Calculated properties

(010)-oriented CsAsH surface (space group C2/m), film 14.1 angstroms in thickness by MS0 → ionization potential (IP) 2.6 eV
Ti2MoPd (space group Fm-3m), (110) surface, 11.0 Å film by r²SCAN → N(E) within ~0.2 eV of EF 0.714 states/eV per atom
(100)-oriented CuZrGeAs surface (space group P4/nmm), film 9.2 angstroms in thickness by HSE → calculated band gap 0.0 eV
(010)-oriented CuYBaSe₃ surface (space group P2₁/m), film 6.1 angstroms in thickness by HISS → calculated band gap 2.2 eV